Simulation summary

When the reaction Mo(CH3NCH2)* → Mo* + CH3NCH2* on Mo(321) is calculated with optB88-vdW//rev-vdW-DF2 (remark: this method puts whole depositions too far uphill), the surface reaction energy ΔE, each adsorbate in its own cell is 0.06 eV. When the reaction SiH2Cl* → SiH2* + Cl* (decomposition of an adsorbed fragment; the group's Cl moves to a surface Ge atom that is three or more bonds from its site, and its Si atom bonds to a surface Ge atom that is two bonds from its site) at the two atoms of one dimer (Ge-SiH2Cl and Ge-Cl) on otherwise uncovered germanium (001) surface with 2×1 periodicity (2.56 nm² supercell) is calculated with RPBE//r²SCAN+rVV10 (remark: not checked against measurements; a state with two lone dangling bonds may have a lower, spin-polarized form; other bonds change too), the reaction energy, E(products) − E(reactants) is 0.79 eV. We ran optB88-vdW//rev-vdW-DF2 on conversion of surface-bound cyclo[C(CC)CHCHC(CH2)CHCH] to cyclo[C(CC)CHCHC(CH)CHCH] by O adatoms, with OH* as co-product, on Ru(0001) (remark: not checked against measurements) and found that its surface reaction energy ΔE, each adsorbate in its own cell is 0.79 eV. We ran r²SCAN+rVV10 on the reaction C6H13S* → C6H13* + S* at a full inhibitor layer of hexanethiol (bound by HexSH → C6H13S* + ½ H2; 6.1 per nm²) on clean tungsten (110) surface (surface cell area 1.48 nm²) (remark: this method missed its lab check on layers' densities and losses; the products may lie far above their lowest places; the reference surface relaxed to a lower form) and found that its reaction energy ΔE, products in the adsorbed state is -0.12 eV. We ran rev-vdW-DF2 on the reaction cyclo[C(CH2CH3)CH2CH2CH2CH2]* → cyclo[C(CH2CH3)CH2CH2CH2CH]* + H* on Rh(211) (remark: not checked against measurements) and found that its surface reaction energy ΔE, each adsorbate in its own cell is -0.70 eV. When the reaction N-H* + HfCp(NMe2)3 → N-Hf(C5H5)(NMe2)2* + HNMe2 (HfCp(NMe2)3 = (cyclopentadienyl)tris(dimethylamido)hafnium) at a full inhibitor layer of acetic acid (bound by AcOH + NH2* → C2H3O2* + NH3; 4.3 per nm²) on NH2/NH-terminated amorphous Si3N4 (4.3 NH2/nm², 4.3 NH/nm²) (surface cell area 1.16 nm²) is calculated with rev-vdW-DF2//r²SCAN+rVV10 (remark: not checked against measurements; its edge-sharing tetrahedra may be unusually reactive; one patch of a glass that a learned potential made; the slab has a lower form), the ΔE_rxn (separated reactants → separated products) is 0.57 eV. We ran optB88-vdW//r²SCAN+rVV10 on the reaction [CH2O3S]H* + RuO4 → [CH2O3S]ORuO2(OH)* at a full inhibitor layer of methanesulfonic acid (bound by MeSO3H + OH* → CH3SO3* + H2O; 3.4 per nm²), less one molecule per cell, on a-SiO2 with a surface OH coverage of 4.1 per nm² (surface cell area 1.45 nm²) (remark: not checked against measurements; one patch of a glass that a learned potential made; the slab has a lower form) and found that its ΔE, separated reactants → adsorbed products is -0.67 eV. When dissociation of adsorbed cyclo[CH(O)CHCH2CH2CHCH] into cyclo[CH(O)CHCH2CHCHCH]* and H* on Ir(111) is calculated with r²SCAN+rVV10//rev-vdW-DF2 (remark: not checked against measurements), the surface reaction energy ΔE, each adsorbate in its own cell is -0.79 eV.